First-principles data

When the Ti-Ni-Zn compound Ti4NiZn (No. 123) is calculated with PBEsol, the density of states N(E) averaged over approximately E_F ± 0.2 eV is 0.822 states/eV per atom, the shear modulus (VRH average) is 55.17 GPa, the Young's modulus (Voigt–Reuss–Hill average) is 145.8 GPa, the single-crystal elastic constant C11 is 213.3 GPa, the single-crystal elastic constant C12 is 86.38 GPa and the single-crystal elastic constant C13 is 120.7 GPa.
When cesium sodium indium iodide (Cs2NaInI4) (No. 10) is calculated with rVV10, the computed bandgap energy is 2.56 eV.
When unstrained MnAlF5 (phase not stated) is measured, the ordered moment is 4.05 μB (for Mn, 1.2 K). When manganese aluminum fluoride (MnAlF5) (No. 71) (+1.6% biaxial strain in the (100) plane) is calculated with DD-r2SCANH, the largest atomic spin magnetic moment is 4.503 Bohr magnetons.
We ran PBEsol on AgSbSn (No. 38) and found that its mean atomic volume is 23.6 Å3/atom.
We ran mBEEF on the Zr-Nb-V-W compound ZrNbVW (No. 216) and found that its density of states N(E) averaged over approximately E_F ± 0.2 eV is 1.435 states/eV per atom and its mean Fermi speed is 4.303 10⁵ m/s.
When the Ta-Fe-Ni-Al compound TaFeNiAl (No. 216) is calculated with HSE06, the heat of formation is -0.33 eV/atom.
When barium zirconium platinum oxide (Ba2ZrPtO6) (No. 225) is calculated with PBEsol (remark: doubtful), the direction-averaged hole mass m_h (harmonic mean) is 1.851 m₀.
When Ti3Ta2NbMn3Ru3 (Cmm2) is calculated with r2SCAN+rVV10, the density of states N(E) averaged over approximately E_F ± 0.4 eV is 0.265 states/eV per atom.
We ran vdW-DF2 on K2CaTiS4 (P2/m) and found that its direction-averaged hole mass m_h (harmonic mean) is 0.529 m₀.
We ran PBEsol on the Zr-Rh compound Zr3Rh (No. 223) and found that its density of states N(E) averaged over approximately E_F ± 0.2 eV is 1.248 states/eV per atom, its single-crystal elastic constant C11 is 180.3 GPa, its single-crystal elastic constant C12 is 110.2 GPa and its single-crystal elastic constant C44 is -13.81 GPa.
We ran PET-OMat-S+D3(BJ) (machine-learned potential) on Bi4Sb2S3 (P-3m1) (+2.25% biaxial strain in the (0001) plane, other dimensions held) (remark: without LO-TO splitting) and found that its top zone-centre optical mode is 207 cm-1.
We ran PBEsol on the Ni-In compound Ni2In (No. 227) and found that its lowest optical phonon frequency at Γ (imaginary shown as negative) is 78.00 cm-1 and its total EPC strength λ is 0.448.
We ran LDA on HgK2SiSe4 (No. 121) (-2.4% uniaxial strain along [001]) and found that its mean atomic volume is 24.7 Å3/atom.
We ran MACE-MPA-0+D3(BJ) (machine-learned potential) on BaB2HfO6 (No. 148) (+2% uniaxial strain along [11-20], other dimensions held) and found that its energy relative to the unstrained structure is 3.598 meV per atom and its uniaxial tensile stress (negative in compression) is 4.325 GPa.
When ordered Mg0.5Zn0.5Cu2 (No. 216) is calculated with PBEsol, the mean atomic volume is 13.2 Å3/atom.
When InGaPSb (P3m1) (+4.5% shear strain between [0001] and [1-100]) is calculated with LDA, the computed bandgap energy is 0.00 eV.
When magnesium mercury zinc sulfide (MgHg2Zn3S6) (No. 156) (at 1 GPa) is calculated with HSE06, the ΔV/V_0 is -1.482 %.
We ran MACE-MPA-0 (machine-learned potential) on B5Bi2As2Sb (No. 160) (+2% biaxial strain in the (0001) plane, other dimensions held) (remark: without LO-TO splitting) and found that its top zone-centre optical mode is 474 cm-1.
We ran LAK on MgAl2Te4 (I-4) (remark: doubtful: it includes the strain energy of another functional's geometry) and found that its heat of formation is -0.64 eV/atom.
We ran HISS on Ti3Zr3Ge2As (No. 189) (+2% biaxial strain in the (0001) plane, other dimensions held) and found that its density of states N(E) averaged over approximately E_F ± 0.2 eV is 0.245 states/eV per atom, its energy relative to the unstrained structure is 16.05 meV per atom and its average of the two in-plane principal stresses (tension taken as positive) is 6.869 GPa.
When Al2TeSBr2 (P-1) is calculated with SCAN+rVV10, the mean atomic volume is 29.6 Å3/atom.
When Mo3ReS4Se2Te2 (No. 156) is calculated with rVV10, the mean atomic volume is 21.2 Å3/atom.
We ran PBEsol on potassium indium iodide (K4InI5) (No. 87) and found that its orientationally averaged electronic relative permittivity ε_r,∞ is 3.655, its static refractive index n(0) averaged over directions is 1.912 and its birefringence n_∥ − n_⊥ relative to the optic axis is 0.096.
When La2Cu2GeGa (No. 187) is calculated with PBEsol, the heat of formation is -0.53 eV/atom.